Calculated properties

Within LAK ΔSCF on r2SCAN geometries, an O atom (neighbours Ga at 1.89 Å (which has 3 O), Zn at 1.99 Å (4 O), Zn at 2.01 Å (4 O), Ga at 2.34 Å (5 O); 1.63 Å from the defect) at an O vacancy holding one H (charge -1; as H on metal; the missing O was bonded to 2 Ga and 2 Zn; nearest metals Zn at 2.0 Å, Ga at 2.0 Å, Zn at 2.0 Å, Ga at 2.4 Å and Zn at 3.3 Å) in amorphous InGaZnO4 (remark: not checked against measurements; a learned potential made the glass; metals trap two of the electrons, and in HSE06 such forms are almost never as stable as charge +1; without the cell's charged background, about 0.2 eV higher per unit of positive charge) is found to have a core-electron binding energy shift ΔCEBE of O 1s from the O mean in the defect-free film of -0.67 eV.